Task: estimate the a mean-field microkinetic model on rev-vdW-DF2 (worse than guessing on published processes) result for thermal-mode ALD of WSi<sub>2</sub>, step 1 W(C<sub>6</sub>H<sub>6</sub>)<sub>2</sub>, step 2 SiHCl<sub>3</sub>, step 3 H<sub>2</sub>, on the Si-terminated tetragonal WSi<sub>2</sub>(112) growth surface (doses: 10 Pa for 2 s then 100 Pa for 10 s then 100 Pa for 10 s, with 5 s purges) (remark: this model missed its lab check; the model has no sink for the precursor's carbon, so any that stays limits growth; some by-products' volatility is assumed; no growth of WSi2; that may be false, as this functional puts deposition too far uphill; not yet steady).
Answer: net Si deposition per ALD cycle at 300 °C 0.0064 atoms/nm² and net W deposition per ALD cycle at 300 °C 0.00 atoms/nm²

Q: What does r2SCAN+rVV10 give for the etch step (*Si)3Si• + CHF3(g) → (*Si)3SiF + CHF2(g) (the dangling bond taking F from CHF3) on (111)-oriented silicon in which every top surface atom carries one H atom (simulation box with 1.15 nm² in-plane area)?
A: The length of the newly formed Si–F bond in the product is 1.62 Å.

Q: What does DFT (PBEsol) give for the band of the Si-O stretch of O bonded to Hf and Si (mixed with the symmetric Hf-O stretch of O bonded to Hf and Si; motion of the slab's own bonds; the higher in wavenumber of 2 such; one mode per cell) at the reacting site before the step O-H* + (O)2HfCl2* → (O)3HfCl* + HCl (earlier: HfCl4 binds at O-H and loses Cl as HCl, then the grafted group loses Cl as HCl to another O-H) on amorphous SiO<sub>2</sub> with 4.1 OH/nm² (computational cell 1.5 nm² in area) (remark: not checked against measurements; one small patch, and a learned potential made the glass)?
A: The IR intensity per cell with the field normal to the surface is 400 km/mol.

Q: What does RPBE + defect scattering theory give for CaSi in Cmcm (remark: not checked against measurements)?
A: The off-stoichiometry residual resistivity coefficient per at.% Ca excess, for Ca-rich material with V_Si vacancies at low defect concentration is 101 μΩ·cm.